DFT results

Q: What does optB88-vdW give for Sn₂Al₁₉Pt₂₈La₇ [P-1] (middle dopant–dopant configuration)?
A: The DOS within ~0.4 eV of E_F is 0.310 states/eV per atom.

Q: What does r2SCAN+SOC give for Ba substituting for Sr (12-fold site) in Sr9In3O2 [P-3m1] (1 in 18)?
A: The DOS within ~0.4 eV of E_F is 0.759 states/eV per atom.

Task: estimate the r²SCAN result for AlTa₃B₈ [P6/mmm].
Answer: DOS within ~0.4 eV of E_F 0.234 states/eV per atom

Task: estimate the r2SCAN+SOC result for PtCa₂Ge₃ [P6/mmm].
Answer: DOS within ~0.4 eV of E_F 0.247 states/eV per atom

Q: What does r²SCAN give for Nb₃TiSi₂ [Fmm2]?
A: The DOS within ~0.4 eV of E_F is 0.646 states/eV per atom and the energy relative to the composition-weighted average of Ti₂Si and Nb₂Si in their I4/mcm forms is -13.89 meV/atom.

Q: What does r²SCAN give for a substitutional Sn impurity at the Bi site in BiBa₂ [I4/mmm] (Sn doping level: 10%)?
A: The DOS within ~0.4 eV of E_F is 0.449 states/eV per atom.

Q: What does r2SCAN+SOC give for a substitutional Pt impurity at the Ag site (site 4 of 5) in Al₇Ag₅ [Pm] (1 in every 10 substituted)?
A: The DOS within ~0.4 eV of E_F is 0.298 states/eV per atom.

Q: What does r²SCAN give for ZnAg₇Au₃ [P3] (remark: doubtful)?
A: The DOS within ~0.4 eV of E_F is 0.239 states/eV per atom.

Task: estimate the HSE result for neutral antisite Al on the Cu sublattice (site 2 of 8) in Al₃Cu₈Ru [P3m1] (36-site supercell).
Answer: DOS within ~0.4 eV of E_F 0.307 states/eV per atom

Q: What does HSE give for AlFe₆Si₅ [Immm]?
A: The DOS within ~0.4 eV of E_F is 0.106 states/eV per atom.

Q: What does GGA-PBEsol give for V3MoGe8 [Immm]?
A: The DOS within ~0.4 eV of E_F is 0.427 states/eV per atom and the energy relative to the composition-weighted average of MoGe₂ and VGe₂ in their I4/mmm forms is -2.752 meV/atom.

Q: What does MS-B86bl give for In4SeS [C2/m]?
A: The DOS within ~0.4 eV of E_F is 0.264 states/eV per atom.

Task: estimate the GGA-PBEsol result for Si substituting for As in Zr4SnC2As [P-6m2] (1 in 4).
Answer: DOS within ~0.4 eV of E_F 0.409 states/eV per atom

Q: What does GGA-PBEsol give for Sn₃WS₄Se₄ [R3m]?
A: The DOS within ~0.4 eV of E_F is 0.434 states/eV per atom.

Q: What does r²SCAN give for a neutral vacancy on the N sublattice (next to 2 Sc and 4 Zr) in Zr₅Sc₃N₈ [R-3m] (32-site supercell)?
A: The DOS within ~0.4 eV of E_F is 0.253 states/eV per atom.

Q: What does GGA-PBEsol give for Pd₄SiP [I4₁/amd]?
A: The DOS within ~0.4 eV of E_F is 0.567 states/eV per atom.

Task: estimate the r2SCAN+SOC result for ordered Ta₀.₆Nb₀.₄W [P2/m].
Answer: DOS within ~0.4 eV of E_F 0.771 states/eV per atom

Task: estimate the rVV10 result for a substitutional Al impurity at the Ti site (site 2 of 2) in Ti₄PbZnN₂ [P-6m2] (1 in every 16 substituted).
Answer: DOS within ~0.4 eV of E_F 0.598 states/eV per atom

Task: estimate the HSE result for SnPt₂Sc [P6₃/mmc].
Answer: DOS within ~0.4 eV of E_F 0.315 states/eV per atom

Task: estimate the HSE result for a substitutional Hg impurity at the Zn site (next to 8 Pt and 4 Zn) in Zn₃Pt₅ [Cmmm] (Hg doping level: 16.7%).
Answer: DOS within ~0.4 eV of E_F 0.411 states/eV per atom

Task: estimate the r2SCAN+rVV10 result for a substitutional F impurity at the O site (5-fold site) in güggenite (Cu₂MgO₃) (F doping level: 16.7%).
Answer: DOS within ~0.4 eV of E_F 0.436 states/eV per atom

Task: estimate the optB88-vdW result for a substitutional Au impurity at the Co site (next to 5 Hf and 2 Zr) in ordered Hf₁.₅Zr₀.₅Co [Pmc2₁] (1 in every 8 substituted).
Answer: DOS within ~0.4 eV of E_F 0.774 states/eV per atom

Q: What does r²SCAN give for Ni substituting for Co (site 6 of 7) in RhCo [P3m1] (4.76% Ni)?
A: The DOS within ~0.4 eV of E_F is 1.032 states/eV per atom, the degree of spin polarisation around E_F is -25.85 %, the total magnetic moment per cell is 47.87 Bohr magnetons and the maximum spin magnetic moment on a single atom is 2.163 Bohr magnetons.

Task: estimate the r²SCAN result for a substitutional Co impurity at the Ni site in NiIrBaSi₂ [I-4m2] (1 in every 5 substituted).
Answer: DOS within ~0.4 eV of E_F 0.458 states/eV per atom